Computed values

1. orthorhombic InSe (indium monoselenide) [Pmmn], Sn_In center (6-fold site), 1 in 12: LDA substitutional energy 0.20 eV
2. tetragonal LaFeSn3 [I4mm], Ni_Fe center, 1 in 5: AM05 (remark: doubtful: it includes the strain energy of another functional's geometry) substitutional energy -0.72 eV
3. beta-silicon nitride, Li_Si center, 1 in 18: LDA (remark: doubtful: it includes the strain energy of another functional's geometry) substitutional energy 7.68 eV
4. rhombohedral Sc4In3N7 [R3], O_N center (site 2 of 3), 1 in 14: HSE06 substitutional energy -1.65 eV
5. monoclinic Al6AsSb5 [Cm], Te_Sb center (site 4 of 5), 1 in 30: r2SCAN+D4 (remark: doubtful) substitutional energy 0.54 eV
6. SrBi2O6 [P-31m], Se substituting for O, 1 in 18: BLYP (remark: doubtful: it includes the strain energy of another functional's geometry) substitutional energy 2.24 eV
7. C15 TiCo2 [Fd-3m], Rh_Ti center, 1 in 8: PBEsol substitutional energy 0.45 eV
8. face-centered cubic gold, Ir_Au center, 1 in 27: HSE06 (remark: doubtful) substitutional energy 1.34 eV
9. orthorhombic Sn2GeSi9 [Pmm2], Al_Si center (site 4 of 9), 1 in 36: HSE06 (remark: doubtful: it includes the strain energy of another functional's geometry) substitutional energy 0.77 eV
10. CuInSiTe4 [I-4], Co substituting for Cu, 1 in 5: PBEsol substitutional energy 1.05 eV
11. tetragonal La3Y12Sc [P4/mmm], Ba_La center (site 2 of 2), 1 in 6: PBEsol substitutional energy 0.75 eV
12. monoclinic Pt3Ni5 [C2/m], Au_Ni center (next to 9 Ni and 3 Pt), 1 in 15: r2SCAN substitutional energy 0.30 eV
13. hexagonal Y2PtSi3 [P6/mmm], Hf_Y center (next to 12 Si), 1 in 8: LDA (remark: doubtful: it includes the strain energy of another functional's geometry) substitutional energy 1.34 eV
14. In2Al3P5 [C2], Cd substituting for In, 1 in 6: r2SCAN substitutional energy 1.44 eV
15. Ta3AlB8 [P6/mmm], Nb substituting for Ta (site 1 of 2), 1 in 12: r2SCAN+SOC (remark: doubtful: it includes the strain energy of another functional's geometry) substitutional energy -0.25 eV
16. tetragonal HfNi2ZnAl4 [I4/mmm], W_Hf center, 1 in 4: r2SCAN+SOC (remark: doubtful: it includes the strain energy of another functional's geometry) substitutional energy 1.22 eV
17. tetragonal MnCo2Al [P4/mmm], Cd_Al center, 1 in 8: PBEsol substitutional energy 2.85 eV
18. Tl2ReCl6 [Fm-3m], Cd substituting for Tl, 1 in 8: MACE-MPA-0 (machine-learned potential) (remark: not the ground state; doubtful: the cell's symmetry or starting geometry may have kept it from a lower structure) substitutional energy 1.69 eV
19. orthorhombic Sr2Pt4Zn3Ga [C222], Au_Zn center (4-fold site), 1 in 9: PET-OMAD-S (machine-learned potential) substitutional energy 0.65 eV
20. orthorhombic V3Pd4 [Cmmm], Zn_Pd center (15-fold site), 1 in 16: r2SCAN substitutional energy -0.44 eV
21. cubic PtAg3 [Pm-3m], In_Ag center, 1 in 24: r2SCAN substitutional energy -1.14 eV
22. tetragonal LiO (lithium peroxide) [P4_2/mnm], Na_Li center, 1 in 16: LDA (remark: doubtful: it includes the strain energy of another functional's geometry) substitutional energy 1.16 eV
23. monoclinic YAgS2 [P2/m], Hg_Ag center, 1 in 8: r2SCAN (remark: doubtful: it includes the strain energy of another functional's geometry) substitutional energy 1.00 eV
24. monoclinic NiBiF5 [C2/c], O_F center (site 1 of 3), 1 in 20: HSE06 (remark: not the ground state) substitutional energy 3.19 eV